{"formula": "Bi2Te3(0001) with a Sb2Te3(0001) overlayer", "xc": "r2SCAN+rVV10", "interfacial work of separation [J m-2]": 0.326, "d_min (film–substrate) [Å]": 3.88, "interface dipole (ID) [eV]": 0.0276}
{"formula": "Al5C3N(0001) with an In(101) overlayer", "xc": "r2SCAN+rVV10", "remark": "this method failed a lab check: work of separation", "interfacial work of separation [J m-2]": 0.798}